Within a learned potential, harmonic, on a structure that the potential relaxed and DFT didn't, orthorhombic Sc6Ru5Ag (#71) is found to have a lowest zone-center optical phonon frequency (MLIP, imaginary shown as negative) of 107 cm-1, a highest Γ-point phonon frequency without LO-TO splitting (machine-learning potential) of 292 cm-1, a lowest vibrational wavenumber among modes that double the unit cell (machine-learned force field, negative when imaginary) of 66 cm-1, a largest imaginary phonon frequency from a machine-learning potential (given as negative, 0 if none) of 0 cm-1, a maximum phonon frequency (machine-learning potential) of 313 cm-1 and an average phonon frequency from a machine-learning interatomic potential of 182 cm-1. Within a learned potential, harmonic, on a structure that the potential relaxed and DFT didn't, hexagonal Sc5Si3 (#193) (element: Sc) is found to have a lowest zone-center optical phonon frequency (MLIP, imaginary shown as negative) of 53 cm-1, a highest Γ-point phonon frequency without LO-TO splitting (machine-learning potential) of 366 cm-1, a lowest vibrational wavenumber among modes that double the unit cell (machine-learned force field, negative when imaginary) of 67 cm-1, a largest imaginary phonon frequency from a machine-learning potential (given as negative, 0 if none) of 0 cm-1, a maximum phonon frequency (machine-learning potential) of 366 cm-1 and an average phonon frequency from a machine-learning interatomic potential of 227 cm-1. Within a learned potential, harmonic, on a structure that the potential relaxed and DFT didn't, cubic Pt6Cd2B (#225) (element: B) is found to have a lowest zone-center optical phonon frequency (MLIP, imaginary shown as negative) of 71 cm-1, a highest Γ-point phonon frequency without LO-TO splitting (machine-learning potential) of 593 cm-1, a lowest vibrational wavenumber among modes that double the unit cell (machine-learned force field, negative when imaginary) of 57 cm-1, a largest imaginary phonon frequency from a machine-learning potential (given as negative, 0 if none) of 0 cm-1, a maximum phonon frequency (machine-learning potential) of 601 cm-1 and an average phonon frequency from a machine-learning interatomic potential of 170 cm-1. Ba2As2O7 (P-1) was studied in a learned potential, harmonic, on a structure that the potential relaxed and DFT didn't, where its lowest zone-center optical phonon frequency (MLIP, imaginary shown as negative) equals 32 cm-1, its highest Γ-point phonon frequency without LO-TO splitting (machine-learning potential) equals 927 cm-1, its lowest vibrational wavenumber among modes that double the unit cell (machine-learned force field, negative when imaginary) equals 22 cm-1, its largest imaginary phonon frequency from a machine-learning potential (given as negative, 0 if none) equals 0 cm-1, its maximum phonon frequency (machine-learning potential) equals 952 cm-1 and its average phonon frequency from a machine-learning interatomic potential equals 363 cm-1. Within a learned potential, harmonic, on a structure that the potential relaxed and DFT didn't, monoclinic Y5HfN5 (#12) (element: N) is found to have a lowest zone-center optical phonon frequency (MLIP, imaginary shown as negative) of 94 cm-1, a highest Γ-point phonon frequency without LO-TO splitting (machine-learning potential) of 507 cm-1, a lowest vibrational wavenumber among modes that double the unit cell (machine-learned force field, negative when imaginary) of 72 cm-1, a largest imaginary phonon frequency from a machine-learning potential (given as negative, 0 if none) of 0 cm-1, a maximum phonon frequency (machine-learning potential) of 528 cm-1 and an average phonon frequency from a machine-learning interatomic potential of 291 cm-1. orthorhombic TiIrGe (#62) (element: Ir) was studied in a learned potential, harmonic, on a structure that the potential relaxed and DFT didn't, where its lowest zone-center optical phonon frequency (MLIP, imaginary shown as negative) equals 76 cm-1, its highest Γ-point phonon frequency without LO-TO splitting (machine-learning potential) equals 304 cm-1, its lowest vibrational wavenumber among modes that double the unit cell (machine-learned force field, negative when imaginary) equals 54 cm-1, its largest imaginary phonon frequency from a machine-learning potential (given as negative, 0 if none) equals 0 cm-1, its maximum phonon frequency (machine-learning potential) equals 307 cm-1 and its average phonon frequency from a machine-learning interatomic potential equals 182 cm-1. Within a learned potential, harmonic, on a structure that the potential relaxed and DFT didn't, orthorhombic CdSnAsP (#24) (element: Sn) is found to have a lowest zone-center optical phonon frequency (MLIP, imaginary shown as negative) of 50 cm-1, a highest Γ-point phonon frequency without LO-TO splitting (machine-learning potential) of 338 cm-1, a lowest vibrational wavenumber among modes that double the unit cell (machine-learned force field, negative when imaginary) of 42 cm-1, a largest imaginary phonon frequency from a machine-learning potential (given as negative, 0 if none) of 0 cm-1, a maximum phonon frequency (machine-learning potential) of 347 cm-1 and an average phonon frequency from a machine-learning interatomic potential of 176 cm-1. orthorhombic TaAlGe (#43) was studied in a learned potential, harmonic, on a structure that the potential relaxed and DFT didn't, where its lowest zone-center optical phonon frequency (MLIP, imaginary shown as negative) equals 91 cm-1, its highest Γ-point phonon frequency without LO-TO splitting (machine-learning potential) equals 373 cm-1, its lowest vibrational wavenumber among modes that double the unit cell (machine-learned force field, negative when imaginary) equals 66 cm-1, its largest imaginary phonon frequency from a machine-learning potential (given as negative, 0 if none) equals 0 cm-1, its maximum phonon frequency (machine-learning potential) equals 373 cm-1 and its average phonon frequency from a machine-learning interatomic potential equals 200 cm-1.